{"compound": "clean (101)-oriented anatase-type TiO₂ surface", "system": "I atom (bonded to Ti of the surface) of reacted SiH2I2 (split into H2ISi (on O and Ti) and I (on Ti)), adsorbed at an areal density of 0.86/nm²", "method": "r2SCAN+rVV10", "remark": "other products may be lower", "I(adsorbate)-Ti(surface) bond distance [Å]": 2.70, "height relative to the topmost heavy atom of the surface before adsorption [Å]": 1.9}